We ran r²SCAN on a neutral N vacancy defect (Va_N) (next to 6 Zr) in rhombohedral V2Zr2HfN5 (space group R-3m) (pure-element reservoirs, 40-atom supercell) (remark: doubtful) and found that its ΔEf is 1.84 eV.
We ran r²SCAN+D3(BJ) on a Br-on-Se substitution (BrSe) (site 5 of 5) in monoclinic TiHf2SSe5 (space group Cm) (1 of 15 replaced) and found that its substitutional energy is -0.49 eV.
We ran BEEF-vdW on tetragonal Al5NiFe4 (space group P4/mmm) and found that its net magnetization is 0.05 Bohr magnetons per atom.
When tetragonal Ga2Ni2Ba (100) (space group I4/mmm) (10.4-Å-thick slab) is calculated with MS0, the workfunction is 3.15 eV.
When a neutral Si vacancy defect (VSi) in orthorhombic PdPtSi (space group Pnma) (pure-element reservoirs, 24-atom supercell) is calculated with r²SCAN, the ΔEf is 2.65 eV.
When fcc iridium (space group Fm-3m) is calculated with DFT-LDA, the near-Fermi-level density of states (DOS, window half-width ≈ 0.4 eV) is 0.938 states/eV per atom.
We ran DFT-LDA on a Li-on-Ag substitution (LiAg) in rhombohedral Cu3Ag (space group R-3m) (12.5% Li doping) and found that its near-Fermi-level density of states (DOS, window half-width ≈ 0.4 eV) is 0.267 states/eV per atom.
We ran HSE on orthorhombic LiCs2Sb (010) (space group Cmcm) (21.8-Å-thick slab) and found that its theoretical electronic band gap is 0.61 eV.
We ran HSE06+D3(BJ) on a P-on-Te substitution (PTe) (site 2 of 3) in monoclinic Sb4Te3 (space group C2/m) (1 of 18 replaced) and found that its theoretical energy of the lowest unoccupied state relative to the highest occupied state is 0.000 eV.
We ran vdW-DF on inverse perovskite Ba3PbO (space group Pm-3m) and found that its K0 is 36 GPa.
When neutral O at an interstitial site (O_i) in tetragonal nickel monoaluminide (NiAl) (space group I41/amd) (supercell of 36 atoms, under nickel-rich conditions) is calculated with r²SCAN, the ΔEf is -0.58 eV.
We ran WC on a Li-on-Zn substitution (LiZn) in a sheet of zinc indium selenide (ZnIn2Se4) (1 of 4 replaced) (remark: doubtful: the moment doesn't fit the electron count, so bands are partly filled on this k-mesh) and found that its theoretical energy of the lowest unoccupied state relative to the highest occupied state is 0.000 eV.